{"formula": "Mg2STe", "sg": "Cm", "case": "(010) surface, 10.8 Å film", "xc": "HSE06", "ionization energy [eV]": 6.17}